Compound & Space group & System & Theory & Remark & Result \\
\hline
β-N$_4$Si$_3$ & P6$_3$/m & (P$_{Si}$ + B$_{Si}$) complex, charge 0, C1 symmetry, local vibrational mode: the highest of 6, mostly of atoms other than the defect's P and B, in a phonon gap & r²SCAN & - & kinetic energy distribution (KED) fraction for one nitrogen atom in the vicinity of the defect 0.22; mode kinetic energy fraction on N at 1.56 Å from the defect's B 0.13; mode kinetic energy fraction on N at 1.58 Å from the defect's B 0.06; mode kinetic energy fraction on the defect B 0.05; mode kinetic energy fraction on N at 1.67 Å from the defect's P 0.03; kinetic energy distribution (KED) fraction for one silicon atom in the vicinity of the defect 0.02 \\
the gas-phase reaction B(OtBu)3 → B(OH)(OtBu)2 + Me2C=CH2 & - & - & transition-state theory on ωB97M-V//PBE0-D3(BJ) & not checked against measurements & log10[k∞(200 °C)/s⁻¹] -12.0; log10[k∞(300 °C)/s⁻¹] -7.3; log10[k∞(400 °C)/s⁻¹] -4.0 \\
InGaZnO$_4$ in the amorphous state & - & In atom (bonded to 5 O; 2.67 Å from the defect) at an O vacancy (charge 0; the missing O was bonded to 2 In and 1 Ga; nearest metals Ga at 1.7 Å, In at 1.9 Å, In at 2.7 Å, In at 3.5 Å and In at 3.6 Å) & r²SCAN & not checked against measurements; a learned potential made the glass; with the core hole its sign may differ & initial-state chemical shift of the In 1s binding energy from its mean in the defect-free film 0.29 eV; defect-induced initial-state shift in the In 1s binding energy of the same atom 0.37 eV \\
isolated system of one neutral germanium atom and one neutral niobium atom & - & lowest state found, referenced to the free atoms & scalar-relativistic MP2 & not checked against measurements & interaction energy at a separation of 0.4 Å 3891.3 eV; interaction energy at a separation of 0.45 Å 2788.2 eV; interaction energy at a separation of 0.5 Å 2064.4 eV; interaction energy at a separation of 0.6 Å 1097.5 eV; interaction energy at a separation of 0.7 Å 613.6 eV; interaction energy at a separation of 0.8 Å 367.7 eV \\
Ag & Fm$\bar{3}$m & free-standing (100) slab, 1.23 nm thick,, d = 6 ML, current parallel to [001], T = 300 K & PBEsol on rescaled r²SCAN geometries & not checked against measurements & ballistic conductance normalised to width 12.5 G₀/nm; ballistic conductance per unit cross-sectional area 0.795 ×10¹⁵ S/m²; ballistic G/A as a fraction of the bulk value 0.914; σ/σ$_{bulk}$ in the constant relaxation time approximation with τ = τ$_{bulk}$ 0.866 \\
zinc-blende GaP & F-43m & Cl on P's site, charge +2, no free-carrier scattering & r²SCAN + T-matrix and Boltzmann transport & this method missed its lab check on dopants that give free carriers; the defect's scattering is probably a little low & 300 K lattice thermal conductivity at a defect density of 1E17 cm-3 103 W/(m K); lattice thermal conductivity (LTC) with 1 × 10^18 defects/cm^3 at T = 300 K 96.9 W/(m K); phononic thermal conductivity at 300 K with 1 × 10¹⁹ defects per cubic centimetre 71.6 W/(m K); phononic thermal conductivity at 300 K with 1 × 10²⁰ defects per cubic centimeter 36.6 W/(m K); phononic thermal conductivity at 300 K with 1 × 10²¹ defects per cubic centimetre 15.8 W/(m K) \\
AlN(0001) with every outermost Al atom capped, 75% by NH$_2$ and 25% by NH$_3$ & - & reaction Ru(C6H6)(chd) → Ru(C6H6)* + chd (Ru(C6H6)(chd) = (benzene)(1,3-cyclohexadiene)ruthenium), simulation cell cross-section 1.00 nm² & rev-vdW-DF2//r²SCAN+rVV10 & not checked against measurements; the polar slab has an unscreened field & reaction energy to the adsorbed products, relative to the separated reactants 1.88 eV; reaction energy to the fully separated products, referenced to the separated reactants 2.46 eV; desorption energy of the gaseous by-product 0.59 eV \\
the gas-phase dissociative electron attachment e⁻ + LaH2(NH2) → LaH(NH2) + H⁻ & - & - & PBE0-D3(BJ)//ωB97X-D3(BJ) & not checked against measurements & 0 K thermochemical threshold energy 2.23 eV \\
reaction of adsorbed H$_2$ with adsorbed O to form adsorbed OH and adsorbed H on molybdenum (111) & - & - & rev-vdW-DF2 & not checked against measurements & reaction energy at infinite separation of the adsorbed species -0.28 eV \\
zinc-blende SiGe & F-43m & P on Ge's site next to a vacancy of Si, an ordered alloy, charge -1, spin 1, about C3v symmetry, nucleus: P with 3 Si at 2.30 Å, part of the defect, 3.72 Å from the atom with the most spin & HSE & the ground state is unsure & Voronoi spin population of the atom 0.014 electrons; s-orbital spin population in the atom's PAW sphere -0.001 electrons; site-projected net spin of p character (PAW sphere) 0.001 electrons; atomic d spin population ρ$_d$ (PAW sphere) 0.002 electrons \\
Ir & Fm$\bar{3}$m & substitutional Al-Al pair on Ir sites, 108-site supercell, pair separation 4.72 Å, lattice-site separation 4.72 Å, 2 common host neighbors & r²SCAN & - & relaxation volume change ΔV$_{rel}$ on pairing 0.0 Å³; maximum host-atom displacement 0.02 Å; q$_{Bader}$(Al) 2.23 e; minimum Al-Ir distance 2.71 Å; off-center displacement of Al 0.00 Å \\
homogeneous gas-phase protolytic reaction between Pt(CH$_2$CHCH$_2$)$_2$ and HCOOH producing Pt(CH$_2$CHCH$_2$)(HCOO) and CH$_3$CHCH$_2$ & - & - & PW6B95-D3(BJ)//ωB97X-D3(BJ) & the same calculation in ωB97M-V missed its lab check on transition metals' reaction enthalpies & ΔH$_r$(T = 298 K) -7.3 kJ mol⁻¹ \\